Fe₁₂ZnC₄ (space group Im3̄) was studied in a learned potential, which relaxed it where DFT didn't, where its volume after relaxation with a machine-learning potential only equals 10.52 Å³ per atom, its ΔEf (MLIP-only relaxation) equals 0.142 eV atom⁻¹ and its energy above the convex hull after relaxation with a machine-learned potential alone equals 145 meV atom⁻¹.